According to DFT-r2SCAN, MgCrFe2B4 (Pmmm, No. 47) has a calculated E_gap of 0.00 eV.
According to DFT-r2SCAN, ScIrZn (Cmcm) has an avg. Bader charge (Sc) of 1.62 e, an avg. Bader charge (Ir) of -1.76 e and an avg. Bader charge (Zn) of 0.14 e.